PBE0-D3(BJ)//ωB97X-D3(BJ) run on gas-phase protolysis Pt(MeCp)(CH3)3 + CH3CH2OH → Pt(CH3CH2O)(MeCp)(CH3)2 + CH4 (remark: the same calculation in ωB97M-V missed its lab check on transition metals' reaction enthalpies) finished: enthalpy change of the reaction at 298 K = 22.8 kJ/mol
DFT-r2SCAN run on zinc atom replacing rhodium at the Σ3 [1-10](111) symmetric tilt grain boundary in RhAl of CsCl type, one solute atom per 0.61 nm² (remark: not checked against measurements; the solute relaxes over 1 Å off that site) finished: ΔE_seg for the lowest-energy segregation site, bulk RhAl substitutional reference (negative = attractive) = -1.32 eV
r²SCAN+rVV10 run on α-cristobalite SiO2(101) with 4.9 single silanols per nm², reaction O-H* + O-WF5* → (O)2WF4* + HF (later ligand exchange; following O-H* + WF6 → O-WF5* + HF; the grafted W is bonded to one O of the surface), 1.63 nm² cell finished: E_ZPE(TS) − E_ZPE(initial state) = -0.01 eV, ΔE_ZPE of the reaction, with the products at infinite separation = -0.09 eV
DFT-r2SCAN run on amorphous In-Zn oxide (In:Zn = 5:1), H atom (neighbours In at 1.74 Å (which has 5 O), In at 1.83 Å (5 O); nearest O at 2.52 and 2.60 Å) at interstitial H (charge -1; as H on metal; nearest metals In at 1.7 Å, In at 1.8 Å, In at 2.7 Å, Zn at 3.4 Å and Zn at 3.6 Å) (remark: such values missed their lab check, which had only other elements; a learned potential made the glass; usually not the lowest form at this charge) finished: C_Q(²H) = 0.099 MHz, EFG tensor asymmetry = 0.17